Calculated properties

Formula & Space group & experiment & Theory & Remark & Result \\
\hline
VWPd2 & Cmmm & - & optB86b-vdW & - & formation energy -0.1 eV per atom \\
HfRh2Cu & P4/mmm & - & DFT (PBEsol) & - & ρ(300 K) 22 μΩ·cm \\
LiRhNiIn & F-43m & - & DFT (r2SCAN) & - & near-Fermi-level density of states (DOS, window half-width ≈ 0.2 eV) 0.387 states/eV per atom; ⟨vF⟩ 5.498 10⁵ m/s \\
HfV3B8 & P6/mmm & - & PET-OMat-S (machine-learned potential) & without LO-TO splitting & top zone-centre optical mode 875 cm^-1 \\
two-layer pseudowollastonite (calcium metasilicate) & - & refractive index 1.611 (pseudowollastonite, at 589 nm) & r2SCAN+D3(BJ)-ATM & - & ε∞ (isotropic average) 2.717; mean long-wavelength refractive index 1.648 \\
LaAuNiZn & R3m & - & DFT (LDA) & - & near-Fermi-level density of states (DOS, window half-width ≈ 0.2 eV) 0.561 states/eV per atom; ⟨vF⟩ 4.684 10⁵ m/s \\
magnesium aluminate (MgAl2O4) & Cmcm & - & hybrid DFT (HSE06) & - & theoretical smallest valence-to-conduction band gap at the same k-point 7.106 eV \\
Li2AlInSe4 & I-4 & - & hybrid DFT (HSE06) & - & volume 25 Å^3/atom \\
Sc2HfCdC & P4/mmm & - & DFT (PBEsol) & - & B0 117 GPa \\
K2NaOI & P4/mmm & - & hybrid DFT (HSE06) & - & formation energy -1.3 eV per atom \\
TiV2Si2 & P4/mbm & - & DFT (PBEsol) & - & formation energy -0.7 eV per atom \\
Ti3Ru & Fm-3m & - & DFT (PBEsol) & - & near-Fermi-level density of states (DOS, window half-width ≈ 0.2 eV) 1.657 states/eV per atom; ⟨vF⟩ 3.058 10⁵ m/s; spin polarisation near the Fermi level -6.59 %; GH 44.14 GPa; aggregate Young's modulus Y (VRH) 120.0 GPa; largest on-site spin moment 0.541 μ_B \\